Computed values

At the transition-state theory on r2SCAN+rVV10 level, HfCl4 adsorbed on a full inhibitor layer of (dimethylamino)trimethylsilane (bound by SiMe3(NMe2) + H* → SiC3H9* + C2H7N; 2.8 per nm²), less one molecule per cell, on Cu2O(100) surface bearing 5.6 bridging OH groups per nm², representing the native oxide of copper (in-plane cell area 1.43 nm²) (remark: not checked against measurements; with estimated vibrations) shows an activation energy for molecular desorption from the Arrhenius equation at 250 °C of 1.73 eV, a log10 of the pre-exponential factor for molecular desorption in s⁻¹ at 250 °C of 18.0, a log10(k_des/s⁻¹) for molecular desorption at 150 °C of -2.6, a log10(k_des/s⁻¹) for molecular desorption at 250 °C of 1.4 and a log10(k_des/s⁻¹) for molecular desorption at 350 °C of 4.0.

At the optB88-vdW//rev-vdW-DF2 level, the Al(C2H5)Cl adsorbate on the Al/Rh-terminated RhAl(110) facet (remark: the same calculation in rev-vdW-DF2 missed its lab check) shows a ΔEf [Al(s), CH4(g), HCl(g), H2(g) reference] of -1.66 eV.

At the harmonic transition-state theory on r2SCAN+rVV10//rev-vdW-DF2 level, the surface reaction TaNI2(ads) → TaI2(ads) + N(ads) on ε-TaN(10-11) with N termination (remark: the same calculation in rev-vdW-DF2 missed its lab check on barriers) shows a log10 kf(200 °C) in s⁻¹ of -4.6, a log10 kf(300 °C) in s⁻¹ of -1.5, a log10 kf(400 °C) in s⁻¹ of 0.6 and a 300 °C reverse rate constant per site at unit coverages, log10(k/s⁻¹) of 8.4.

At the r2SCAN on r2SCAN+rVV10 geometries level, an N atom (bonded to 3 H, and to Hf of the surface; donating an H bond to O) of intact adsorbed NH3 on OH-terminated m-HfO2(-111) (terminal OH: 2.3 nm⁻², bridging OH: 2.3 nm⁻²) (θ = 0.76 nm⁻²) shows a Bader effective charge of nitrogen in the ground state of -1.34 e, a Bader atomic charge q(N) in the core-hole final state, hole charge counted of -1.31 e and a Bader electron gain ΔN of the adsorbate in response to core ionization (overestimates the transferred charge) of 0.18.

According to r2SCAN+rVV10, a w-AlN(0001) capacitor (Mo(110) electrodes, shorted, V = 0) (single-domain slab with 10 cation planes, bcc molybdenum strained to fit it, atomically abrupt interfaces) (remark: not checked against measurements) has an out-of-plane E-field in the film (negative if depolarizing) of 2.9 MV/cm.

According to transition-state theory on r2SCAN+rVV10, the reaction O-H* + Hf(NEtMe)4 → O-Hf(NEtMe)3* + HNEtMe (Hf(NEtMe)4 = tetrakis(ethylmethylamido)hafnium) on model SiOCH: methylated a-SiO2, 2.8 Si-CH3 nm⁻², 1.4 OH nm⁻² (A = 1.45 nm², P = 10 Pa) (remark: this method missed its lab check on sticking probabilities; an upper limit; no saddle was found; one patch of a glass that a learned potential made; the slab may have a lower form) has a base-10 logarithm of the per-site net rate in s⁻¹ at 150 °C, assuming no competing reactions of 4.1, a base-10 logarithm of the per-site net rate in s⁻¹ at 250 °C, assuming no competing reactions of 4.1, a base-10 logarithm of the per-site net rate in s⁻¹ at 350 °C, assuming no competing reactions of 4.0 and a base-10 logarithm of the per-site net rate in s⁻¹ at 450 °C, assuming no competing reactions of 4.0.

At the CCSD(T)//ωB97X-D3(BJ) level, gas-phase negative ion formation via e⁻ + W(O)H2 → W(O)H + H⁻ (remark: not checked against measurements; some of this molecule's thresholds have a large triples correction) shows a 0 K thermochemical limit for the reaction of 2.59 eV.

At the DFT-r2SCAN level, an O atom (bonded to 3 In and 1 Zn at 2.05 to 2.26 Å) in In-Ga-Zn oxide (amorphous, 4:2:3 metal atomic ratio) (quenched sample no. 1, free of defects) (remark: such values missed their lab check; a learned potential made the glass) shows a C_Q(¹⁷O) of -2.37 MHz and an EFG asymmetry parameter η of 0.25.

At the HSE06 ΔSCF on r2SCAN geometries level, the F-Cl pair (F_{i}–Cl_{O}) in monoclinic zirconia (charge 0, on the O site with 3 Zr at 2.05 to 2.16 Å, atom: F with 3 Zr at 2.19 to 2.51 Å, 6 O at 2.30 to 2.80 Å and 1 Cl at 2.54 Å, part of the defect) (remark: such values missed their lab check, which had only other elements) shows a F 1s core-level binding energy shift relative to substitutional F on the O site in charge state +1 of -1.85 eV.

According to r2SCAN+rVV10, polar orthorhombic (Pca21) ZrO2 with Ti on 12.5% of the cation sites ((001) growth plane, +2% biaxial strain, disorder represented by a single quasi-random Zr28Ti4O64 supercell) (remark: the polar phase is strongly distorted) has a mean Born charge of titanium of 5.42 e, a mean Born charge of zirconium of 5.43 e and a mean Born charge of oxygen of -2.71 e.

According to PBEsol ΔSCF on HSE06 geometries, an O atom (bonded to 3 Al at 1.72 to 1.96 Å; 3.1 Å from the defect's centre; 5.2 Å into the amorphous Al2O3 from the interface) at an O vacancy (charge -2; 4.4 Å into the amorphous Al2O3 from the interface) in a stack of amorphous Al2O3 on amorphous SiO2 (remark: atoms' shifts narrowly missed their lab check; one small model of the interface; includes a wider rearrangement of the stack) has an O 1s chemical shift from the average binding energy in the bulk-like region of the amorphous Al2O3 in the absence of the defect of -1.05 eV, an initial-state contribution to the O 1s core-level shift relative to the mean line position inside defect-free amorphous Al2O3 of -0.84 eV and a final-state contribution to the O 1s core-level shift relative to the mean line inside defect-free amorphous Al2O3 of -0.21 eV.

At the RPBE ΔSCF on r2SCAN+rVV10 geometries level, a Co atom (bonded to 7 C, and to 2 Ir of the surface) of intact adsorbed CoCp(CO)2 on O-covered Ir(111) (0.25 ML, fcc sites, 2×2) (θ = 0.98 nm⁻²) (remark: its lab check passed, but had no case like this; partly dissociated, with a bond stretched by over 18%; its calibration, in a metal, may not carry over; at best metastable, as a reacted form is lower; a bond of the surface opens; less sure for a transition metal in a compound) shows a Co 2p3/2 core-electron binding energy (CEBE) from EF on a scale anchored to one measured line of 778.74 eV.

According to r2SCAN+rVV10//rev-vdW-DF2, the reaction Ti(NH2)I3* → TiI3* + NH2* on N/Ti-terminated TiN(100) (remark: the same calculation in rev-vdW-DF2 missed its lab check) has an activation energy from the adsorbed reactant of 1.63 eV.

At the ωB97X-D3(BJ) level, gaseous SnH(CF3)⁺ (doublet, cation of: hydrido(trifluoromethyl)tin) shows a tin–hydrogen distance of 1.726 Å, a tin–carbon distance of 2.307 Å and a carbon–tin–hydrogen angle of 112 °.

According to r2SCAN-D4/SMD//B3LYP-D4, Si-N bond scission by aqueous HCl in SiF3-N(SiH3)2 (a model cluster for Si3N4) (1 M pre-complexed etchant, +3 explicit H2O, associative route, alternative to the lowest route found) (remark: this method missed its lab check; ωB97M-V's Si-N barriers are far below those from measured etch rates) has a ΔG‡(25 °C, largest rise from reactants or any earlier minimum) of 49.7 kJ/mol.

At the r2SCAN-D4//ωB97X-D3(BJ) level, gas-phase HfCl3⁺ production via e⁻ + HfCl3(OAc) → HfCl3⁺ + OAc + 2e⁻ (remark: not checked against measurements) shows a 0 K thermochemical limit for the reaction of 13.12 eV.